DFT results

Crystal & Space group & Case & Theory & Remark & Result & measured \\
\hline
gaseous AsH2(OMe) & - & name: methoxyarsine & ωB97M-V//ωB97X-D3(BJ) & the ion is at best metastable & As 4p component of the MO hosting the attached electron after geometry relaxation of the anion 67 %; O 2p component of the MO hosting the attached electron after geometry relaxation of the anion 17 %; added-electron orbital character not attributable to occupied free-atom shells (geometry-optimized anion) 9 %; root-mean-square radius of the excess electron's orbital at the optimized anion geometry 2.2 Å & - \\
the aqueous conversion of [Cu(CN)2(H2O)2]⁻ (seesaw, singlet, ligand bound by 2 C) to [Cu(CN)2(H2O)]⁻ (T-shaped, singlet, ligand bound by 2 C) & - & balanced by liquid water; ligand, in any protonation state: cyanide & ωB97M-V/SMD//B3LYP-D4 with 12 explicit outer waters and a learned potential's vibrations & not checked against measurements; unsure by about 10 kJ/mol & ΔG⦵ at 25 °C 5.0 kJ/mol & - \\
SiBr$_{4}$/TiSi(210) (Si termination, lattice parameters b < c < a) & - & - & rev-vdW-DF2 & this method missed its lab check & binding energy to the surface (negative if bound) -0.78 eV; E$_{f}$ [HBr(g)/SiH$_{4}$(g)/H$_{2}$(g) reference] -3.78 eV & - \\
near-interface O vacancy with F incorporated in an amorphous Al$_{2}$O$_{3}$/bixbyite In$_{2}$O$_{3}$(001) stack & - & 1.2 Å into the a-Al$_{2}$O$_{3}$ from interface 1 & HSE & one site in one model & total spin magnetic moment (q = +1) 0.00 Bohr magnetons; shortest bond length of the F atom, to Al, charge state +1 1.732 Å; IAO charge of the F atom, charge state +1 -0.54 e & - \\
reaction SiH3SiHSiH3* → SiH3SiH* + SiH3* on Mo/Si-terminated tetragonal MoSi2(110) & - & - & rev-vdW-DF2 & this method missed its lab check; an adsorbate has partly split & reaction barrier measured from the adsorbed reactant 0.45 eV & - \\
Mo_Si in free-standing monolayer MoSi$_{2}$N$_{4}$ & - & - & rev-vdW-DF2 & such values missed their lab check & (0/+) CTL above the VBM 0.08 eV; (0/+) CTL below the CBM 1.69 eV; position of the +1/0 defect transition level relative to E$_{vac}$ -5.50 eV; (-/0) CTL above the VBM 1.91 eV; (-/0) CTL below the CBM -0.15 eV; position of the 0/-1 defect transition level relative to E$_{vac}$ -3.67 eV & - \\
pair of neutral Nb and La atoms in vacuum & - & lowest state found, a positive value means La is the positive end of the dipole & scalar-relativistic r²SCAN & - & electric dipole moment at an internuclear distance of 1.4 Å 1.13 D; electric dipole moment at an internuclear distance of 1.5 Å 1.13 D; electric dipole moment at an internuclear distance of 1.6 Å 1.12 D; electric dipole moment at an internuclear distance of 1.8 Å 1.43 D; electric dipole moment at an internuclear distance of 2 Å 2.11 D; electric dipole moment at an internuclear distance of 2.2 Å 3.78 D & - \\
ZnO & P6$_{3}$mc & Te_O at the (11$\bar{2}$0) prismatic stacking fault, fault vector 1/2[1$\bar{1}$01], defect charge q = 0 & PBEsol on r²SCAN geometries & not checked against measurements & ΔE$_{seg}$ (site adjacent to the fault plane, nearest position, negative = segregation favored) -0.584 eV & - \\
SiO$_{2}$ (amorphous, 4.1 surface OH per nm²) & - & N atom (in C4H12N, which has no bond to the surface; bonded to 2 H and 2 C; donating 2 H bonds to O) of reacted HNEt2 (turned into C4H12N (with H from the slab, with no bond to the surface)), adsorbed at an areal density of 0.69/nm² & HSE06 ΔSCF on r²SCAN+rVV10 geometries & not checked against measurements; one small patch, and a learned potential made the glass; the surface is metastable, as it has a lower form; other products may be lower & core-level N 1s binding-energy shift (relative to N bonded to H and 2 C in gaseous HNEt2) 2.79 eV & - \\
In-Ga-Zn oxide (amorphous, 1:1:4 metal atomic ratio) & - & O atom (bonded to 1 In and 3 Zn; 3.89 Å from the defect) at an O vacancy (charge +2; the missing O was bonded to 1 In, 1 Ga and 1 Zn; nearest metals In at 2.3 Å, Zn at 2.5 Å, Ga at 2.7 Å, In at 3.4 Å and In at 3.5 Å) & r²SCAN & such values missed their lab check; a learned potential made the glass & ¹⁷O quadrupole coupling constant (C_Q) -2.64 MHz; EFG asymmetry parameter η 0.68 & - \\
pair of neutral Be and K atoms in vacuum & - & lowest state found, E(AB) − E(A) − E(B) & scalar-relativistic CCSD(T) & not checked against measurements & interaction potential at an internuclear distance of 0.07 Å 9812.2 eV; interaction potential at an internuclear distance of 0.1 Å 5829.3 eV; interaction potential at an internuclear distance of 0.125 Å 4114.6 eV; interaction potential at an internuclear distance of 0.15 Å 3061.0 eV; interaction potential at an internuclear distance of 0.2 Å 1873.8 eV; interaction potential at an internuclear distance of 0.25 Å 1230.3 eV & - \\
gas-phase reaction GaI$_{2}$⁻ → GaI + I⁻ & - & - & ωB97M-V//ωB97X-D3(BJ) & not checked against measurements & E$_{diss}$ at 0 K 1.22 eV & - \\
BH on Cl-precovered Mo(110) (8.9 Cl/nm²) & - & slab cell with a surface area of 1.12 nm² & rev-vdW-DF2 & - & net atoms-in-molecules (AIM) charge of the adsorbate -0.50 e; adsorbate-induced work function change 0.05 eV; top harmonic vibrational frequency of the adsorbed species 2509 1/cm & - \\
reaction Rh(acac)2* → Rh(CH3C(O)CC(CH3)O)(acac)* + H* on Al/Rh-terminated RhAl(110) & - & acac: acetylacetonate & harmonic transition-state theory on r²SCAN+rVV10//rev-vdW-DF2 & the same calculation in rev-vdW-DF2 missed its lab check on barriers; the barrier may be far too high, as the path may not begin at the reactant's lowest pose & log10 k$_{fwd}$ (s⁻¹) at 200 °C 4.0; log10 k$_{fwd}$ (s⁻¹) at 300 °C 5.9; log10 k$_{fwd}$ (s⁻¹) at 400 °C 7.2; log10 of the reverse rate coefficient in s⁻¹ per surface site at 300 °C, for unit coverages of the reacting species 2.2 & - \\
3C-SiC & F-43m & Al on C's site & DD-RSH-CAM & this method missed its lab check & (3+/4+) CTL above the VBM 0.49 eV; (3+/4+) CTL below the CBM 1.95 eV; (0/+) CTL above the VBM 1.48 eV; (0/+) CTL below the CBM 0.96 eV; (-/0) CTL above the VBM 1.94 eV; (-/0) CTL below the CBM 0.51 eV & SiC (3C, F-43m): defect level above the valence band = 0.26 eV (for Al, 300 K, acceptor), defect level above the valence band = 250 meV (for Al, acceptor, approximate value) \\
amorphous TiSi2O6 & - & reaction Ti-O + H2O → Ti-OH + H-O of one molecule with one Ti-O bond, at one 1.81 Å bond picked as typical, with the attacked Ti bonded to 4 O, and the leaving O to 1 Si and 1 Ti at an angle of 155° to the bond & r²SCAN on r²SCAN+rVV10 geometries & barely checked against measurements; a learned potential made the glass; other bonds change too; probably about 0.2 eV too low, to judge by coupled cluster on molecules; the search is unsure in glasses with a metal; the attacked bond doesn't fully break & activation energy relative to the molecule's lowest-energy state next to the bond 0.80 eV & - \\